First-principles data

- single Y interstitial in amorphous SiO₂ containing one OH group for every six Si atoms, q = +2, EF = Eg/2 above the VBM, average of the lowest-energy sites of all cells: PBEsol on r2SCAN geometries (remark: not checked against measurements; the glass is a bond-switching model) solution energy (against bulk Y) -0.55 eV, solution energy (against a free Y atom) -5.16 eV
- amorphous In-Zn oxide (In:Zn = 5:1), O atom (bonded to 3 In and 1 Zn; 3.48 Å from the defect) at interstitial H (charge -1; as a hydroxyl; nearest metals Zn at 2.4 Å, Zn at 2.4 Å, Zn at 2.5 Å, In at 2.5 Å and In at 3.1 Å): DFT-r2SCAN (remark: such values missed their lab check; a learned potential made the glass; metals trap two of the electrons, and in HSE06 such forms are almost never as stable as charge +1; includes a lasting rearrangement of the glass) quadrupole coupling C_Q of ¹⁷O 2.33 MHz, field-gradient asymmetry η 0.35
- an extra Ge atom in amorphous Ta2O5, charge +4, mean over cells: DFT-r2SCAN (remark: not checked against measurements; a learned potential made the glass; a lower path may be missing) barrier to migrate 10 Å from its lowest site 2.81 eV
- monoclinic HfO₂, Zr dopant on a Hf site paired with a S dopant on an O site, charge +2, on the O site with 3 Hf at 2.04 to 2.14 Å, atom: O with 1 S at 1.71 Å, 2 Hf at 2.15 to 2.24 Å and 1 Zr at 2.28 Å, 1.7 Å from the defect: r2SCAN ΔSCF (remark: such values missed their lab check) core-level O 1s binding-energy shift (relative to the same site in the perfect crystal) 2.55 eV, core-level O 1s binding-energy shift (relative to the mean over O's sites in the perfect crystal) 2.30 eV, initial-state part of the O 1s shift (relative to the same site in the perfect crystal) 2.75 eV, final-state (screening) part of the O 1s shift (relative to the same site in the perfect crystal) -0.20 eV
- beta-Ga₂O₃ (C2/m) containing 1.6×10²¹ tantalum atoms per cubic centimeter in place of 4.17% of its gallium atoms, periodic supercell, dopant charge state q = 0, site next to 6 O, undoped r2SCAN cell parameters, site point group m, SOC not included: DFT-r2SCAN (remark: the same calculation in HSE06 missed its lab check) calculated change in the band gap on doping (between the host-like band edges) 0.090 eV
- bare Ru(0001), gain peak (mostly the C-O stretch of CO bonded to W; the lower in wavenumber of 2 such) in the infrared difference spectrum (after less before, reacting groups only, field normal to the surface, 20 cm-1 line width) of the step W(CO)6 → W(CO)5* + CO*, 1.0 nm² cell: r2SCAN+rVV10 (remark: such values missed their lab check in r2SCAN+rVV10; the product may have lower forms) harmonic wavenumber 2043 cm-1
- ferroelectric LiNbO₃ (space group R3c, No. 161), Pd dopant on a Nb site: DFT-r2SCAN distance from the Pd atom to its nearest neighbour, O (charge +2) 1.94 Å, displacement of the Pd atom from the lattice site (charge +2) 0.19 Å, distance from the Pd atom to its nearest neighbour, O (charge +1) 1.92 Å, displacement of the Pd atom from the lattice site (charge +1) 0.16 Å, distance from the Pd atom to its nearest neighbour, O (charge 0) 1.89 Å, displacement of the Pd atom from the lattice site (charge 0) 0.15 Å
- pristine (111) facet of Ni, ordered monolayer of the phosphonic acid C11H25O4P (R-PO(OH)2 → RPO3H* + ½ H2, R = 11-hydroxyundecyl), coverage 3.85 molecules nm⁻², 1 per surface cell: optB88-vdW on rev-vdW-DF2 geometries (remark: not checked against measurements; uncertain by about 0.2 μB) change in the ferromagnetic slab's spin moment on coating 0.2 μB per molecule
- NaCl-type MgO–BeO superlattice with (001) orientation, 2 and 1 cation planes in turn, stress-free, space group Cm, pseudocubic axes a ≤ b: PBEsol on r2SCAN+rVV10 geometries (remark: this method missed its lab check; the rock-salt cell is probably only metastable; functionals give different forms of the rock-salt cell) optical permittivity along a 3.15, optical permittivity along b 3.15, optical permittivity along c 3.19
- a bilayer of ZrSSe (S-Zr-Se from the bottom) on ZrS2 in AbC CbA stacking, sites lettered from the bottom, anions in capitals, strained to a common lattice: optB86b-vdW (remark: not checked against measurements) electrostatic potential step (vacuum above minus below) -16.0 mV
- bare ZrN(100), ordered monolayer of the carboxylic acid C11H5F17O2 (R-COOH → RCOO* + ½ H2, R = 1H,1H,2H,2H-perfluorodecyl): BEEF-vdW on rev-vdW-DF2 geometries (remark: not checked against measurements; a small difference, which magnifies errors) reaction energy per added molecule (on going from 2.73 to 3.18 per nm², negative if favourable) -3.8 eV, reaction energy per added molecule (on going from 3.18 to 3.82 per nm², negative if favourable) -3.5 eV
- reaction Pt(CH3)3(Cp)* → Pt(cyclo[CCHCHCHCH])(CH3)3* + H* on Pt(111): rev-vdW-DF2 (remark: this method puts whole depositions too far uphill; an adsorbate's ring lies on the surface, and has nearly left its metal; a pose with a barely broken bond is lower) reaction energy (each species adsorbed separately) -1.62 eV